Calculated properties

r2SCAN+rVV10 run on Ti2NbCu12 (I4/m) (remark: doubtful: it includes the strain energy of another functional's geometry) finished: ΔHf = -0.01 eV atom⁻¹
GGA-PBEsol run on Na3FeSiCO7 (P21/m) (remark: not the ground state) finished: ΔHf = -1.94 eV atom⁻¹
BEEF-vdW run on ordered GaP0.5Sb0.5 (Pmc21) finished: ΔHf = -0.24 eV atom⁻¹
HSE06 hybrid DFT run on V5Si (Cmmm) (remark: doubtful: it includes the strain energy of another functional's geometry) finished: ΔHf = -0.36 eV atom⁻¹
PET-OMAD-S (machine-learned potential) run on ScTa8 (I4/mmm) finished: ΔHf = 0.08 eV atom⁻¹
r2SCAN meta-GGA run on scheelite-type YVO4 finished: ΔHf = -3.28 eV atom⁻¹
HSE06 hybrid DFT run on Sn2Ge3SeTe4 (R3m) finished: ΔHf = -0.16 eV atom⁻¹
rev-vdW-DF2 run on Ba4As (Pm-3m) finished: ΔHf = -0.47 eV atom⁻¹
r2SCAN meta-GGA run on Ni12Sn3Sb (P4/mmm) finished: ΔHf = -0.13 eV atom⁻¹
r2SCAN+rVV10 run on WRhPt (I4mm) (remark: doubtful: it includes the strain energy of another functional's geometry) finished: ΔHf = -0.24 eV atom⁻¹
RPA@r2SCAN run on Fe2RuB3 (R32) finished: ΔHf = -0.10 eV atom⁻¹
PET-OMAD-S (machine-learned potential) run on ordered Mg0.5Hg0.5Te0.5Se0.5 (Pm) finished: ΔHf = -0.57 eV atom⁻¹
r2SCAN meta-GGA run on Co5Ni7B4 (P1) (remark: doubtful: the cells may differ in a second way, such as a distortion that only some of them made, so their differences needn't come from the stated change) finished: ΔHf = -0.14 eV atom⁻¹
r2SCAN meta-GGA run on CsPbBiCl6 (P312) finished: ΔHf = -1.51 eV atom⁻¹
PET-OMat-S (machine-learned potential) run on NiNb2S4Se2 (C2/m) (remark: doubtful: it includes the strain energy of another functional's geometry) finished: ΔHf = -0.76 eV atom⁻¹
WC run on LuCuZnAs2 (P3m1) (remark: doubtful: it includes the strain energy of another functional's geometry) finished: ΔHf = -0.61 eV atom⁻¹